Calculated properties

r2SCAN meta-GGA predicts that In₂Li₂Pd₅ (P4/mmm, no. 123) has a theoretical band gap of 0.00 eV.